binary-encounter-Bethe (BEB) theory on G0W0 levels//ωB97X-D3(BJ) run on gaseous SeF2, name: selenium difluoride (remark: this method missed its lab check) finished: peak total electron-impact ionisation cross-section = 5.95 Å²